Calculated properties

crystal & symmetry & case & theory & remark & result \\
\hline
β-Si3N4 & P63/m & interstitial Ti, charge 0, spin 1, about Ci symmetry, nucleus: N with 3 Si at 1.73 Å, 3.31 Å from the atom with the most spin, mean of 2 alike & r2SCAN on HSE06 geometries & this charge is never the stable one & e²Qq/h (¹⁴N) -2.25 MHz; atomic spin population (Voronoi partitioning) 0.029 electrons \\
sinoite (Si2N2O) & - & hydrogen-vacancy pair (H_i–V_N), charge -1, spin 1/2, about C1 symmetry, nucleus: N with 3 Si at 1.71 to 1.81 Å, 1.81 Å from the atom with the most spin & r2SCAN on HSE06 geometries & this charge is never the stable one & e²Qq/h (¹⁴N) -2.13 MHz; atomic spin population (Voronoi partitioning) 0.059 electrons \\
AlN & - & hydrogen-vacancy pair (H_i–V_Al), charge -1, spin 1/2, about Cs symmetry, nucleus: N with 3 Al at 1.80 to 1.82 Å, 3.36 Å from the atom with the most spin, mean of 2 alike & r2SCAN on HSE06 geometries & the sign means little, as η is near 1 & e²Qq/h (¹⁴N) -0.42 MHz \\
GaN & - & vacancy-aluminum pair (V_Ga–Al_Ga), charge -1, spin 1, about C1 symmetry, nucleus: N with 3 Ga at 1.92 to 1.93 Å, with the most spin, mean of 2 alike & r2SCAN on HSE06 geometries & - & e²Qq/h (¹⁴N) 3.53 MHz; atomic spin population (Voronoi partitioning) 0.774 electrons \\
hexagonal BN & - & hydrogen-vacancy pair (H_i–V_N), at the measured lattice, charge +1, spin 1/2, about Cs symmetry, nucleus: N with 3 B at 1.42 to 1.45 Å, 3.04 Å from the atom with the most spin, mean of 2 alike & r2SCAN on HSE06 geometries & this charge is never the stable one & e²Qq/h (¹⁴N) -0.38 MHz; atomic spin population (Voronoi partitioning) 0.016 electrons \\
alpha-quartz SiO2 & P3221 & Mg on Si's site next to N on O's site, charge 0, spin 1/2, about C1 symmetry, nucleus: N with 1 O at 1.34 Å, 1 Si at 1.79 Å and 1 Mg at 2.10 Å, part of the defect and with the most spin & r2SCAN on HSE06 geometries & - & e²Qq/h (¹⁴N) -6.37 MHz; atomic spin population (Voronoi partitioning) 0.709 electrons \\
Si & - & substitutional nitrogen impurity (N_Si), charge 0, spin 1/2, about C3v symmetry, nucleus: N with 3 Si at 1.84 Å, part of the defect, 3.14 Å from the atom with the most spin & r2SCAN on HSE06 geometries & - & e²Qq/h (¹⁴N) -2.98 MHz; atomic spin population (Voronoi partitioning) 0.071 electrons \\
monoclinic HfO2 & - & vacancy-nitrogen pair (V_O–N_O), charge 0, spin 1/2, on the O site with 4 Hf at a mean 2.20 Å and the O site with 3 Hf at a mean 2.08 Å, about C1 symmetry, nucleus: N with 4 Hf at 2.08 to 2.20 Å, part of the defect, 4.38 Å from the atom with the most spin & r2SCAN on HSE06 geometries & the sign means little, as η is near 1 & e²Qq/h (¹⁴N) 0.76 MHz \\